First-principles data

## monolayer Sb2Te3 stacked on monolayer MoSi2N4
r²SCAN+rVV10 with HSE06 band edges results
electron barrier from the lower sheet into the upper: -0.801 eV

## monolayer In2Se3-oct stacked on monolayer PtO2
r²SCAN+rVV10 with HSE06 band edges results
electron barrier from the lower sheet into the upper: -0.718 eV

## MoSe2 on HfNCl
r²SCAN+rVV10 with HSE06 band edges results
electron barrier from the lower sheet into the upper: 0.307 eV

## monolayer GaS stacked on monolayer ZrNI
r²SCAN+rVV10 with HSE06 band edges results
electron barrier from the lower sheet into the upper: 0.684 eV

## WSeS on PdS2
r²SCAN+rVV10 with HSE06 band edges results
electron barrier from the lower sheet into the upper: -0.002 eV

## monolayer GaSe stacked on monolayer Mo0.5W0.5Se2
r²SCAN+rVV10 with HSE06 band edges results
electron barrier from the lower sheet into the upper: 0.314 eV

## monolayer WTeSe stacked on monolayer MoTeSe
r²SCAN+rVV10 with HSE06 band edges results
electron barrier from the lower sheet into the upper: 0.239 eV

## monolayer PtSeS stacked on monolayer ZrS2
r²SCAN+rVV10 with HSE06 band edges results
electron barrier from the lower sheet into the upper: 0.378 eV

## HfSe2 on MoSi2N4
r²SCAN+rVV10 with HSE06 band edges results
electron barrier from the lower sheet into the upper: -1.174 eV

## monolayer PdS2 stacked on monolayer MoTe2
r²SCAN+rVV10 with HSE06 band edges results
electron barrier from the lower sheet into the upper: -0.235 eV

## monolayer ZnPS3 stacked on monolayer In2Se3-oct
r²SCAN+rVV10 with HSE06 band edges results
electron barrier from the lower sheet into the upper: 2.033 eV

## monolayer In2Se3-tet stacked on monolayer MgAl2Se4
r²SCAN+rVV10 with HSE06 band edges results
electron barrier from the lower sheet into the upper: -0.730 eV